Computed values

Al(C2H5)Cl on Al-terminated D0₂₃-ZrAl3(110); rev-vdW-DF2; Al-Cl bond length within the adsorbate: 2.40 Å